First-principles data

near-interface oxygen vacancy in the a-HfO2/a-In2O3 stack with 2 Al substituted for 2 Hf next to the vacancy, 0.0 Å into the amorphous HfO2 from interface 1; HISS (remark: one site in one model; shallow levels aren't counted; the defect moves or rebonds away from this site; a nearby site is lower; a lower state of another sort isn't counted); stable charge with the Fermi level at the VBM of amorphous In2O3: 2 e; stable charge with the Fermi level at the CBM of amorphous In2O3: 0.00 e